Simulation summary

With HSE06 hybrid DFT, we obtain for LiBaCaCuO4 (#25) (2/2 superlattice) an average bond length from Ba to its 8 closest atoms of 2.683 Å.